Computed values

a mean-field microkinetic model on r2SCAN+rVV10//rev-vdW-DF2 (worse than guessing on published processes) run on ABC-type thermal CoAl ALD on Al/Co-terminated CoAl(110) (A: Co(acac)2, B: Al(CH3)2Cl, C: H2), doses: 10 Pa for 2 s then 100 Pa for 10 s then 100 Pa for 10 s, with 5 s purges, acac: acetylacetonate (remark: this model missed its lab check; the model has no sink for the precursor's carbon, so any that stays limits growth; the precursor may be bound too weakly, as this method favours another spin; the slab's lower magnetic state isn't used; no growth of CoAl, with solid Al2O3 favoured; that may be false, as this functional puts deposition too far uphill; not yet steady) finished: net number of Al atoms deposited per unit area per cycle at 100 °C = 0.019 atoms/nm², net number of Co atoms deposited per unit area per cycle at 100 °C = 0.00 atoms/nm², net number of Al atoms deposited per unit area per cycle at 400 °C = 0.12 atoms/nm², net number of Co atoms deposited per unit area per cycle at 400 °C = 0.10 atoms/nm²
a mean-field microkinetic model on RPBE//rev-vdW-DF2 (worse than guessing on published processes) run on thermal ALD of Al3Ti on Al-terminated Al3Ti(110) from Ti(C6H6)2, then AlH(CH3)2, doses: 10 Pa for 2 s then 100 Pa for 10 s, with 5 s purges (remark: this model missed its lab check; the model has no sink for the precursor's carbon, so any that stays limits growth; the cycles deposit an excess of the co-reactant's metal, with solid Al4C3 favoured; the co-reactant alone keeps depositing its own metal) finished: net number of Al atoms deposited per unit area per cycle at 200 °C = 11000 atoms/nm², net number of Ti atoms deposited per unit area per cycle at 200 °C = 0.00 atoms/nm²
a mean-field microkinetic model on RPBE//rev-vdW-DF2 (worse than guessing on published processes) run on thermal ALD of Al3Ta on Al-terminated Al3Ta(110) from TaCp(CO)4, then Al(CH3)3, doses: 10 Pa for 2 s then 100 Pa for 10 s, with 5 s purges (remark: this model missed its lab check; the model has no sink for the precursor's carbon, so any that stays limits growth; the cycles deposit an excess of the co-reactant's metal; the co-reactant alone keeps depositing its own metal) finished: net number of Al atoms deposited per unit area per cycle at 400 °C = 10 atoms/nm², net number of Ta atoms deposited per unit area per cycle at 400 °C = 0.00 atoms/nm²
a mean-field microkinetic model on optB88-vdW//rev-vdW-DF2 (worse than guessing on published processes) run on thermal ALD of RuAl on Al-terminated RuAl(100) from Ru(Me-amd)2(CO)2, then Al(CH3)3, then H2, doses: 10 Pa for 2 s then 100 Pa for 10 s then 100 Pa for 10 s, with 5 s purges, Me-amd: N,N'-dimethylacetamidinate (remark: this model missed its lab check; depends on steps whose barriers are unknown; growth from the precursor alone may be false; the precursor already loosens a ligand as it lands; the model has no sink for the precursor's carbon, so any that stays limits growth; growth, off the film's composition, with solid AlN favoured; the co-reactant alone keeps depositing its own metal) finished: net number of Al atoms deposited per unit area per cycle at 400 °C = 3.0 atoms/nm², net number of Ru atoms deposited per unit area per cycle at 400 °C = 0.61 atoms/nm²
a mean-field microkinetic model on optB88-vdW//rev-vdW-DF2 (worse than guessing on published processes) run on Al3Sc thermal ALD recipe (dose 1: Sc(Me-amd)3, dose 2: AlI3, dose 3: H2, substrate: Al/Sc-terminated Al3Sc(111)), doses: 10 Pa for 2 s then 100 Pa for 10 s then 100 Pa for 10 s, with 5 s purges, Me-amd: N,N'-dimethylacetamidinate (remark: this model missed its lab check; the precursor already loosens a ligand as it lands; the model has no sink for the precursor's carbon, so any that stays limits growth; saturation is unsure, as dense layers rebuild the surface; no growth of Al3Sc, with solid ScN favoured; that may be false, as this functional puts deposition too far uphill; not yet steady) finished: net number of Al atoms deposited per unit area per cycle at 100 °C = 0.00 atoms/nm², net number of Sc atoms deposited per unit area per cycle at 100 °C = 0.00 atoms/nm², net number of Al atoms deposited per unit area per cycle at 200 °C = -0.0097 atoms/nm², net number of Sc atoms deposited per unit area per cycle at 200 °C = 0.00 atoms/nm²
a mean-field microkinetic model on RPBE//rev-vdW-DF2 (worse than guessing on published processes) run on thermal ALD of NiAl on Al/Ni-terminated NiAl(110) from Ni(iPr-dad)2, then AlH3(N(CH3)3), doses: 10 Pa for 2 s then 100 Pa for 10 s, with 5 s purges, iPr-dad: 1,4-diisopropyl-1,4-diazabutadiene (remark: this model missed its lab check; the model has no sink for the precursor's carbon, so any that stays limits growth; the cycles deposit an excess of the co-reactant's metal; the co-reactant alone keeps depositing its own metal) finished: net number of Al atoms deposited per unit area per cycle at 100 °C = 460000 atoms/nm², net number of Ni atoms deposited per unit area per cycle at 100 °C = 0.00 atoms/nm², net number of Al atoms deposited per unit area per cycle at 200 °C = 1.2e+07 atoms/nm², net number of Ni atoms deposited per unit area per cycle at 200 °C = 0.00 atoms/nm², net number of Al atoms deposited per unit area per cycle at 300 °C = 1.2e+07 atoms/nm², net number of Ni atoms deposited per unit area per cycle at 300 °C = 0.00 atoms/nm²
a mean-field microkinetic model on optB88-vdW//rev-vdW-DF2 (worse than guessing on published processes) run on thermal ALD of RhAl on Al/Rh-terminated RhAl(110) from RhCp(CO)2, then Al(N(CH3)2)3, then H2, doses: 10 Pa for 2 s then 100 Pa for 10 s then 100 Pa for 10 s, with 5 s purges (remark: this model missed its lab check; the model has no sink for the precursor's carbon, so any that stays limits growth; self-limited growth, off the film's composition; the amount may depend on the film's assumed reach) finished: net number of Al atoms deposited per unit area per cycle at 400 °C = 17 atoms/nm², net number of Rh atoms deposited per unit area per cycle at 400 °C = 9.2 atoms/nm²
a mean-field microkinetic model on r2SCAN+rVV10//rev-vdW-DF2 (worse than guessing on published processes) run on thermal ALD of IrAl on Al/Ir-terminated IrAl(110) from Ir(Me-amd)(CO)2, then Al(N(CH3)2)3, then H2, doses: 10 Pa for 2 s then 100 Pa for 10 s then 100 Pa for 10 s, with 5 s purges, Me-amd: N,N'-dimethylacetamidinate (remark: this model missed its lab check; growth from the precursor alone may be false; the precursor already loosens a ligand as it lands; the model has no sink for the precursor's carbon, so any that stays limits growth; no growth of IrAl, with solid C favoured; that may be false, as this functional puts deposition too far uphill; not yet steady) finished: net number of Al atoms deposited per unit area per cycle at 100 °C = 0.00 atoms/nm², net number of Ir atoms deposited per unit area per cycle at 100 °C = 0.016 atoms/nm²